| Compound | System | Functional | Remark | Result |
|---|---|---|---|---|
| Pd(111) (clean surface) | Cl atom (in Cl4Mo; bonded to Mo, and to Pd of the surface; one of 4 alike) of the adsorbed product of the step MoCl5 → MoCl4* + Cl*, coverage 0.95 per nm² | r2SCAN ΔSCF on r2SCAN+rVV10 geometries | not checked against measurements; may be in another magnetic state; the product may have lower forms | Cl 2p3/2 BE shift, initial-state part (adsorbate-free surface WF added, reference: Cl bonded to H in gas-phase HCl) 0.36 eV |
| Mo(110) (clean surface) | Cl atom (bonded to Si) of intact adsorbed SiMeCl3, coverage 0.89 per nm² | r2SCAN ΔSCF on r2SCAN+rVV10 geometries | not checked against measurements; at best metastable, as a reacted form is lower | initial-state part of the Cl 2p3/2 shift (relative to Cl bonded to Si in gaseous SiMeCl3, after adding the adsorbate-free surface's work function) 1.15 eV |
| clean m-ZrO2(-111) | Cl atom (bonded to 3 F, and to O of the surface) of intact adsorbed ClF3, coverage 0.75 per nm² | r2SCAN ΔSCF on r2SCAN+rVV10 geometries | not checked against measurements; at best metastable, as a reacted form is lower | initial-state term of ΔE_B(Cl 2p3/2) relative to Cl attached to 3 F in ClF3 gas -1.23 eV |
| α-cristobalite SiO2(101) with 4.9 single silanols per nm² | Cl atom (in C6H18BiClSbSi2; bonded to Bi; accepting an H bond from O) of the adsorbed product of the step O-BiCl2* + Sb(SiMe3)3 → O-BiCl(Sb(SiMe3)2)* + SiMe3Cl (earlier: BiCl3 binds at O-H and loses Cl as HCl), coverage 0.61 per nm² | r2SCAN ΔSCF on r2SCAN+rVV10 geometries | not checked against measurements; the product may have lower forms | initial-state contribution to the Cl 2p3/2 core-level shift relative to Cl bonded to Bi in gas-phase BiCl3 -0.50 eV |